DFT results

r²SCAN+U+rVV10 run on Fe2(C2O4)(HPO4)2·2H2O [#2] finished: ω_max = 3499 cm⁻¹, maximum longitudinal phonon frequency at the Gamma point = 3499 cm⁻¹, mean vibrational frequency = 796 cm⁻¹, first-moment Debye temperature = 1527 K, largest gap in the vibrational density of states (VDOS) = 1430 cm⁻¹, zero-point vibrational energy = 148.0 meV per atom